formula & symmetry & case & theory & result \\
\hline
Hf$_4$Al$_2$CB & P$\bar{3}$m1 & - & DFT-HSE06 & calculated energy gap 0.00 eV \\
CaScAu$_2$Ga$_2$ & P$\bar{3}$m1 & under 8 GPa pressure & AM05 & D(E) averaged from about 0.2 eV below to about 0.2 eV above E$_F$ 0.386 states/eV per atom \\